DFT results

- AlB$_3$As$_4$ (space group No. 160), under uniaxial strain of +1% in the [1$\bar{1}$00] direction: HSE12 calculated band-gap energy 0.9 eV
- C2F6O (space group P21/m): GW (G₀W₀@HSE06) calculated band-gap energy 10.3 eV
- β-Pt$_3$Nb, (010) biaxial strain, ε = -3.6%: DFT (PBEsol) calculated band-gap energy 0.0 eV
- NiCoFe$_2$Ge$_8$ (space group No. 71): HSE06 hybrid DFT calculated band-gap energy 0.0 eV
- Zr2Nb2Ge3 (space group C2/m), +0.75% biaxial strain in the (001) plane: HISS+SOC calculated band-gap energy 0.0 eV
- Sr3Sb2O8 (space group R-3m), +2% biaxial strain in the (0001) plane: GLLB-SC calculated band-gap energy 5.5 eV
- Zn$_3$Sc$_2$Hf (space group No. 123): HSE06 hybrid DFT calculated band-gap energy 0.0 eV
- SnIn$_3$Ag$_8$ (space group No. 160), under uniaxial strain of +3% in the [0001] direction: HSE06 hybrid DFT calculated band-gap energy 0.0 eV